DFT results

We ran r²SCAN on kieserite-type MgSeO4·H2O and found that its me* (DOS) is 0.55 m_e, its 300 K effective density of conduction-band states NC is 1e+19 cm^-3, its energy of the next conduction band above the lowest one is 1.15 eV, its hole mass is 4.2 m_e, its hole density-of-states effective mass is 3.7 m_e and its effective density of states at the valence band edge at 300 K is 1.8e+20 cm^-3. When Rb2BeGeO4 in Fddd is calculated with r²SCAN, the me* (DOS) is 0.45 m_e, the 300 K effective density of conduction-band states NC is 7.5e+18 cm^-3, the energy of the next conduction band above the lowest one is 1.25 eV, the hole mass is 5.7 m_e, the hole density-of-states effective mass is 8.4 m_e and the effective density of states at the valence band edge at 300 K is 6.1e+20 cm^-3. When PaSiO4F in C2/m is calculated with r²SCAN, the me* (DOS) is 30 m_e, the 300 K effective density of conduction-band states NC is 4e+21 cm^-3, the energy of the next conduction band above the lowest one is 0.05 eV, the hole mass is 2.3 m_e, the hole density-of-states effective mass is 3.1 m_e and the effective density of states at the valence band edge at 300 K is 1.4e+20 cm^-3. When Ca2AlGeAs in P2_1/m is calculated with r²SCAN, the me* (DOS) is 0.45 m_e, the 300 K effective density of conduction-band states NC is 7.5e+18 cm^-3, the energy of the next conduction band above the lowest one is 0.95 eV, the hole mass is 0.27 m_e, the hole density-of-states effective mass is 0.55 m_e and the effective density of states at the valence band edge at 300 K is 1e+19 cm^-3. When BiCdO2At in P21/m is calculated with r²SCAN+rVV10, the me* (DOS) is 0.52 m_e, the 300 K effective density of conduction-band states NC is 9.4e+18 cm^-3, the energy of the next conduction band above the lowest one is 1.44 eV, the hole mass is 1.1 m_e, the hole density-of-states effective mass is 2.3 m_e and the effective density of states at the valence band edge at 300 K is 8.8e+19 cm^-3. We ran r²SCAN+rVV10 on BaSeS2 in P-421m and found that its me* (DOS) is 0.78 m_e, its 300 K effective density of conduction-band states NC is 1.7e+19 cm^-3, its energy of the next conduction band above the lowest one is 0.24 eV, its hole mass is 1.5 m_e, its hole density-of-states effective mass is 2.1 m_e and its effective density of states at the valence band edge at 300 K is 7.8e+19 cm^-3. We ran r²SCAN on Cs2LiRhH6 in P-3m1 and found that its me* (DOS) is 1.7 m_e, its 300 K effective density of conduction-band states NC is 5.5e+19 cm^-3, its energy of the next conduction band above the lowest one is 1.04 eV, its hole mass is 31 m_e, its hole density-of-states effective mass is 32 m_e and its effective density of states at the valence band edge at 300 K is 4.5e+21 cm^-3. When Zn2Mo3O8 in P6_3mc is calculated with r²SCAN+U, the me* (DOS) is 19 m_e, the 300 K effective density of conduction-band states NC is 2.1e+21 cm^-3, the energy of the next conduction band above the lowest one is 0.00 eV, the hole mass is 12 m_e, the hole density-of-states effective mass is 19 m_e and the effective density of states at the valence band edge at 300 K is 2.1e+21 cm^-3.